First-principles data

SnTa2O6 in C2/m, monoclinic / r2SCAN / C11 156 GPa / C12 84.9 GPa / C13 72.8 GPa / C22 266 GPa / C23 51.3 GPa / C33 124 GPa
KSi2BO6 in P212121 / r2SCAN / C44 42.2 GPa / C55 53.8 GPa / C66 46.4 GPa
C14H21NO4 in P-1 / r2SCAN+rVV10 / C44 6.7 GPa / C55 5.5 GPa / C66 6.9 GPa / C14 0.5 GPa / C15 1.2 GPa / C16 -0.9 GPa
VWO4 in P-1 / r2SCAN+U / C11 291 GPa / C12 172 GPa / C13 182 GPa / C22 365 GPa / C23 141 GPa / C33 345 GPa
Zr4TiCu in P4/mmm, tetragonal / r2SCAN / C11 156 GPa / C12 53.9 GPa / C13 89.0 GPa / C33 106 GPa / C44 56.6 GPa / C66 27.8 GPa
C8H16Br4S4Sn in Cmcm / r2SCAN+rVV10 / C11 22.2 GPa / C12 11.5 GPa / C13 10.4 GPa / C22 16.7 GPa / C23 7.3 GPa / C33 49.5 GPa
C10H12N6O2 in P21/c, monoclinic / r2SCAN+rVV10 / C11 23.2 GPa / C12 6.9 GPa / C13 7.2 GPa / C22 32.3 GPa / C23 24.3 GPa / C33 25.6 GPa
KYb(CO3)2 in C2/c, monoclinic / r2SCAN / C11 102 GPa / C12 93.4 GPa / C13 33.1 GPa / C22 139 GPa / C23 15.8 GPa / C33 86.4 GPa
Ti2WPd in P4/mmm, tetragonal / r2SCAN / C11 270 GPa / C12 166 GPa / C13 124 GPa / C33 278 GPa / C44 60.6 GPa / C66 65.0 GPa
Ba2HfIrO6 in Fm-3m, cubic / r2SCAN / C11 329 GPa / C12 110 GPa / C44 80.6 GPa
Tl2CoBr4 in P21/m / r2SCAN+U+rVV10 / C11 25.9 GPa / C12 8.8 GPa / C13 14.6 GPa / C22 30.3 GPa / C23 11.0 GPa / C33 35.9 GPa
BaDy2CoO5 in Immm / r2SCAN+U / C44 49.1 GPa / C55 97.1 GPa / C66 44.6 GPa
FeCoB2 in Amm2, orthorhombic / r2SCAN / C44 171 GPa / C55 208 GPa / C66 196 GPa
AgAu2 in I4/mmm, tetragonal / r2SCAN / C11 181 GPa / C12 106 GPa / C13 126 GPa / C33 157 GPa / C44 34.4 GPa / C66 14.7 GPa
MgCr3(SO4)6 in R3, rhombohedral / r2SCAN+U / C11 108 GPa / C12 19.0 GPa / C13 43.9 GPa / C33 101 GPa / C44 48.4 GPa / C14 -8.3 GPa
MgGa2S4 in P-42m, tetragonal / r2SCAN / C11 77.0 GPa / C12 55.6 GPa / C13 33.0 GPa / C33 68.6 GPa / C44 29.3 GPa / C66 54.0 GPa